Computed values

compound; symmetry; system; theory; result
ordered Sn0.25Si0.625Ge0.125; P3m1; aluminum atom occupying a germanium lattice site (Al_Ge), 1 out of 4; DFT (PBE); "lattice constant a 4.086 Å; lattice constant c 13.56 Å; mean distance from the doped site to its 4 nearest neighbours 2.465 Å; change in volume per atom 0.148 %"
Ni3Cu3Sb2; P-4m2; silicon atom occupying an antimony lattice site (Si_Sb) (next to 4 Cu and 8 Ni), 12.5% Si substitution; DFT (PBEsol); "lattice constant a 3.711 Å; lattice constant c 7.504 Å; mean distance from the doped site to its 12 nearest neighbours 2.539 Å; change in volume per atom -1.917 %"
InAlO3; R3c; -; DFT (PBE); "lattice constant a 5.199 Å; lattice constant c 13.52 Å"
ordered W0.25Mo0.75S1.75Se0.25; P3m1; rhenium atom occupying a molybdenum lattice site (Re_Mo) (site 3 of 3), 11.1% Re substitution; PBE+D3(BJ); "lattice constant a 3.164 Å; lattice constant c 24.24 Å; mean distance from the doped site to its 6 nearest neighbours 2.384 Å; change in volume per atom -0.360 %"